Formula; Symmetry; System; Functional; Remark; Conduction band minimum below the vacuum level [eV]
CdCl2; P-4m2; 2D slab, 2-layer slab; HSE06@PBE; -; 4.22
ordered In0.6Ga0.4As; Imm2; (100) surface, slab thickness = 8.4 Å; r2SCAN; -; 3.85
orthorhombic MgSiN2; -; (100) surface, slab thickness = 13.3 Å; revPBE; -; 2.39
half-Heusler NbFeSb; -; (110) surface, slab thickness = 4.2 Å; PBE; doubtful; 4.15
SrZn2N2; P-3m1; (11-20) surface, slab thickness = 7.1 Å; LDA; -; 3.40
K3P; P6_3/mmc; (0001) surface, slab thickness = 15.2 Å; PBE0@PBE; -; 1.53
alpha-PbO; P4/nmm; 2D slab, 3-layer slab; PBEsol; -; 2.58
GeCSi6; Cm; (010) surface, slab thickness = 3.7 Å; LDA; -; 4.44